Simulation summary

We ran DFT (r2SCAN) on a Zn atom (bonded to 4 O; 3.16 Å from the defect) at interstitial H (charge -1; as a hydroxyl; nearest metals Zn at 2.4 Å, Ga at 2.5 Å, Ga at 2.5 Å, In at 2.7 Å and Zn at 3.2 Å) in amorphous InGaZnO4 (remark: not checked against measurements; a learned potential made the glass; metals trap two of the electrons, and in HSE06 such forms are almost never as stable as charge +1; includes a lasting rearrangement of the glass; without the cell's charged background, about 0.2 eV higher per unit of positive charge; with the core hole its sign may differ) and found that its Zn 1s BE shift (initial state only) vs. mean Zn BE of the defect-free film is 0.08 eV and its initial-state Zn 1s core-level shift (CLS) from the same atom's binding energy in the pristine structure is 0.30 eV.
We ran DFT (r2SCAN) on a Zn atom (bonded to 4 O; 3.14 Å from the defect) at interstitial H (charge -1; as H on metal; nearest metals In at 1.8 Å, In at 2.0 Å, In at 2.9 Å, Zn at 3.0 Å and Zn at 3.0 Å) in amorphous In-Ga-Zn oxide (In:Ga:Zn = 1:1:2) (remark: not checked against measurements; a learned potential made the glass; usually not the lowest form at this charge; includes a lasting rearrangement of the glass; without the cell's charged background, about 0.2 eV higher per unit of positive charge; with the core hole its sign may differ) and found that its Zn 1s BE shift (initial state only) vs. mean Zn BE of the defect-free film is -0.16 eV and its initial-state Zn 1s core-level shift (CLS) from the same atom's binding energy in the pristine structure is 0.14 eV.